Computed values

C17H18FeO (P1), 57Fe Mössbauer spectrum by r²SCAN+rVV10 => average isomer shift relative to α-Fe 0.41 mm/s
Li2Fe2TiO5 (P1), 57Fe Mössbauer spectrum by r2SCAN => average isomer shift relative to α-Fe 0.95 mm/s
tetragonal ordered Hf0.5Ti2.5Fe2 (P4/mmm, #123), recoil-free γ-ray resonance absorption by iron-57 by r2SCAN => average isomer shift relative to α-Fe -0.27 mm/s